Compound  Space group  System  Theory  Remark  Result  measured
hexagonal Cu₃Ga  P6₃/mmc, hexagonal  -  r2SCAN meta-GGA  -  density 8.92 g/cm3; formation energy with respect to competing phases -4 meV/atom; cohesive energy of the solid 3.73 eV per atom; N(EF) 0.30 per eV per atom  -
Ba2Nd2Cd2H  I-4  -  r²SCAN+rVV10  4f moments left out; the magnetic order is undecided  magnetic moment 0.16 μB/atom  -
(110) cubic Ca₃SbN surface  Pm-3m, cubic  -  r²SCAN+rVV10  may be polar  surface formation energy 1.83 J m-2  -
Cu2O  I41/amd  -  r2SCAN meta-GGA  -  computed electronic band gap 0.36 eV  Cu2O (cuprite, Pn-3m): band gap = 2.2 eV
rhombohedral ScTiN₂  R-3m, rhombohedral  dilute O impurity  r2SCAN meta-GGA  -  N-site substitutional solution enthalpy of O -5.04 eV; enthalpy of solution of O substituting for N at the solubility limit 0.69 eV; misfit volume of substitutional oxygen on the nitrogen sublattice 0.5 Å^3  -
gamma-magnesium orthogermanate  -  Cl interstitial (Clᵢ)  r²SCAN, against HSE06's band edges  -  defect acceptor level above the valence band edge 4.20 eV  -
(110) tetragonal Sc₃Rh₂Au₂ surface  I4/mmm, tetragonal  -  r2SCAN meta-GGA  -  surface formation energy 1.36 J m-2  -
trigonal Rh₃CuH  P-3m1, trigonal  -  r2SCAN meta-GGA  the magnetic order is undecided  max. atomic moment 0.27 μ_B; saturation magnetisation μ_0M_s 0.12 T; magnitude of the spin polarization at the Fermi level 12 %; ferromagnetic stabilization energy relative to the lowest competing magnetic order 2 meV per magnetic atom  -